crystal & symmetry & functional & result \\
\hline
cobalt gallium germanide Co4Ga3Ge & P4/mmm & r2SCAN & D_calc 9.16 g/cm3; energy above the lowest-energy combination of other phases 52 meV per atom; cohesion energy 4.03 eV atom⁻¹; electronic DOS g(E_F) 0.34 per eV per atom \\
La4Sb3Cl & I4/mmm & r2SCAN+rVV10 & D_calc 6.05 g/cm3; energy above the lowest-energy combination of other phases 30 meV per atom; cohesion energy 4.97 eV atom⁻¹; electronic DOS g(E_F) 0.41 per eV per atom \\
intermetallic Ti3GaAl2 & P-3m1 & r2SCAN & D_calc 4.63 g/cm3; energy above the lowest-energy combination of other phases 156 meV per atom; cohesion energy 4.34 eV atom⁻¹; electronic DOS g(E_F) 0.65 per eV per atom \\
Pr2HgSi2 & P4/mbm & r2SCAN & D_calc 7.42 g/cm3; energy above the lowest-energy combination of other phases 38 meV per atom; electronic DOS g(E_F) 0.38 per eV per atom \\